Simulation summary

- NH2/OH/NH-terminated a-Si2N2O (1.7, 3.4 and 3.4 groups/nm², respectively), etch step (*NH)(*O)Si(OH)2 + H2O(g) → (*O)Si(OH)3 + *NH2 (H2O breaking the Si-N back bond, with a neighbouring group of the surface as the proton's relay; once the site has reacted with 1 H2O), at the Si that starts bonded to O at 1.62, O at 1.63, O at 1.66 and N at 1.71 Å, whose 1.71 Å bond breaks, 1.18 nm² cell: RPBE//r²SCAN+rVV10 (remark: not checked against measurements; its edge-sharing tetrahedra may be unusually reactive; one patch of a glass that a learned potential made; one site of one small amorphous model; the surface is metastable, as it has a lower form) E_rxn (product minus isolated reactants) 1.33 eV